{"compound": "O vacancy defect near the interface of an amorphous Al2O3 film with a β-Ga2O3(-201) substrate", "system": "at a depth of 1.1 Å in amorphous Al2O3 from interface 1, 3-fold coordinated by Al", "method": "DFT-HSE06", "remark": "one site in one model; a metastable level; not converged with the cell's size; a lower structure may be missing; this method missed its lab check; includes rebonding", "vertical level above valence band of β-Ga2O3 (charge +1 to +2) [eV]": 1.59, "E(q = +2, geometry of q = +1) − E(q = +2, relaxed geometry) [eV]": 2.22, "configuration coordinate displacement ΔQ for the +2/+1 transition [amu^½ Å]": 6.4}
{"compound": "O vacancy defect near the interface of an amorphous SiO2 film with a β-Ga2O3(010) substrate", "system": "0.8 Å into the β-Ga2O3 from interface 1, at a site bonded to 2 Ga + 1 Si", "method": "DFT-HSE06", "remark": "one site in one model; a metastable level; this method missed its lab check; includes rebonding", "vertical level above valence band of β-Ga2O3 (charge +1 to 0) [eV]": 4.28, "E(q = 0, geometry of q = +1) − E(q = 0, relaxed geometry) [eV]": 1.42, "vertical level above valence band of β-Ga2O3 (charge 0 to +1) [eV]": 0.78, "E(q = +1, geometry of q = 0) − E(q = +1, relaxed geometry) [eV]": 2.08, "configuration coordinate displacement ΔQ for the +1/0 transition [amu^½ Å]": 15.4}